Calculated properties

CoAg8 (I4/mmm)
functional: PET-OMat-S (machine-learned potential)
C44: 35.68 GPa
Poisson's ratio (Voigt–Reuss–Hill average): 0.385
vL (polycrystal): 3.487 km s⁻¹
polycrystalline transverse sound velocity: 1.507 km s⁻¹
Debye temperature derived from elastic moduli: 196.6 K

NbTaGe (#129)
functional: PET-OMat-S (machine-learned potential)
C44: 31.75 GPa
Poisson's ratio (Voigt–Reuss–Hill average): 0.378

V4C3 (#166)
functional: MACE-MPA-0 (machine-learned potential)
C44: 121.6 GPa
Poisson's ratio (Voigt–Reuss–Hill average): 0.305
vL (polycrystal): 9.121 km s⁻¹
polycrystalline transverse sound velocity: 4.835 km s⁻¹
Debye temperature derived from elastic moduli: 751.4 K

Au7Cu (#139)
functional: EAM (force field)
C44: 48.59 GPa
Poisson's ratio (Voigt–Reuss–Hill average): 0.408
vL (polycrystal): 3.361 km s⁻¹
polycrystalline transverse sound velocity: 1.326 km s⁻¹
Debye temperature derived from elastic moduli: 176.3 K